Calculated properties

formula, system, method, remark, result
amorphous indium-gallium oxide (3:1 In:Ga), "O atom (bonded to 2 In and 1 Ga; to 3 In and 1 Ga without the defect; 3.48 Å from the defect) at an O vacancy (charge +2; the missing O was bonded to 2 In and 1 Ga; nearest metals In at 2.5 Å, In at 2.6 Å, Ga at 2.9 Å, Ga at 3.1 Å and In at 3.5 Å)", DFT (r2SCAN), such values missed their lab check; a learned potential made the glass, NQCC C_Q for ¹⁷O 4.56 MHz; electric field gradient asymmetry parameter 0.66
4H-silicon carbide, "Taᵢ defect, 4H polytype, charge 0, spin 1/2, about C3v symmetry, nucleus: Ta with 6 C at 2.19 to 2.36 Å and 6 Si at 2.25 to 2.48 Å, part of the defect and with the most spin", PBEsol on HSE06 geometries, "transition-metal guests' couplings missed their lab check; the orbital term is left out, and may be large; the isotropic part lacks core polarization", anisotropic hf constant b(¹⁸¹Ta) (defined by A∥ = a + 2b) 28.5 MHz
amorphous In-Zn oxide (In:Zn = 2:1), "In atom (bonded to 6 O at 2.09 to 2.52 Å), defect-free, quenched sample 1", DFT (r2SCAN), "such values missed their lab check, which had only other elements; a learned potential made the glass", ¹¹⁵In nuclear quadrupole coupling constant (C_Q) 263 MHz; electric field gradient asymmetry parameter 0.32
"Se–Bi pair (neutral atoms, isolated)", energetically lowest electronic state obtained, scalar-relativistic r2SCAN, -, energy of the highest occupied orbital at an internuclear distance of 0.35 Å -4.09 eV; energy of the highest occupied orbital at an internuclear distance of 0.4 Å -3.38 eV; energy of the highest occupied orbital at an internuclear distance of 0.45 Å -3.24 eV; energy of the highest occupied orbital at an internuclear distance of 0.5 Å -2.93 eV; energy of the highest occupied orbital at an internuclear distance of 0.6 Å -3.14 eV; energy of the highest occupied orbital at an internuclear distance of 0.7 Å -2.73 eV